| Formula | Symmetry | Functional | Remark | Formation energy referenced to the Cmc21 phases of MgZn3O4 and MgCd3O4 [meV/atom] |
|---|---|---|---|---|
| Mg2ZnCd5O8 | Cm, monoclinic | r2SCAN+rVV10 | doubtful: it includes the strain energy of another functional's geometry | 7.104 |